Zr₂HfO₆ in P4₂/nmc / r2SCAN / bulk modulus 193 GPa
InCsSbTe in C2/c / r²SCAN+rVV10 / net moment 0.00 μB per atom
NbCu₂LiS₄ in P3₁ / r2SCAN / volume 22.2 Å³ per atom
SiAsS in Pnna, (001) surface plane, against: water / r²SCAN+rVV10 / semilocal ionisation energy 5.95 eV / semilocal electron affinity 3.62 eV
La3Ni4 in R-3 / r2SCAN / volume 20.4 Å³ per atom
Cu2MgSiTeSe3 in Cm / the study of doping limits (r²SCAN, against HSE06's band edges) / n-type doping limit below the conduction-band bottom 1.21 eV / p-type doping limit above the valence-band top -0.15 eV
AlIn₄As₅ in R3m / r²SCAN+rVV10 / net moment 0.00 μB per atom
Ti₄Sc₅N₇ in C2/m, dilute limit of O doping / r2SCAN / heat of solution of O on N's site -6.72 eV / heat of solution of O on N's site at saturation 0.29 eV / change of volume by one atom of O on N's site -1.3 Å³
Be₈Zn₈Ge₁₆PN₃₁ in P1, (1-10) surface plane / r2SCAN / surface energy 1.85 J/m²
LiMgZnAlS4 in Pc / r2SCAN / hole self-trapping energy 0.22 eV / depth of the self-trapped hole's level 1.21 eV
GaGeIr₂O₈ in Immm / r2SCAN / largest atomic moment 0.47 μB / magnetisation 0.00 T / size of the spin polarisation at Fermi level 0.00 % / lead of parallel spins over the best other order -53 meV per magnetic atom
AlAcO₃ in Pm-3m, (110) surface plane / r2SCAN / surface energy 1.67 J/m²